Calculated properties

lead telluride in P6_3/mmc, -1.6% [11-20] uniaxial strain by HSE06 => cell parameter a 4.530 Å, cell length c 7.953 Å, volumetric mass density 7.952 g/cm3, average nearest-neighbor distance 3.272 Å, smallest first-neighbour distance of tellurium 3.272 Å, distance from tellurium to the furthest atom in its first coordination sphere 3.279 Å [measured: unstrained PbTe (altaite, Fm-3m): density 8.15 g/cm³ (298 K)]
TaNb4 in P-1 by PBEsol => cell parameter a 2.839 Å, lattice parameter b 4.610 Å, cell length c 7.172 Å, volumetric mass density 10.45 g/cm3, average nearest-neighbor distance 2.808 Å, Ta–neighbour distance averaged over the 8 closest atoms 2.841 Å